Crystal	Space group	Case	Method	Cell parameter a [Å]	b-axis lattice constant [Å]	c-axis lattice parameter [Å]	Mass per unit volume [g/cm³]	Average distance from each atom to its closest neighbor [Å]	Shortest bond length from Si to its first coordination sphere [Å]
PdNi3Ge2Si2	Pm	+0.8% biaxial strain in the (100) plane	PBEsol	5.296	3.437	5.860	7.535	2.330	2.299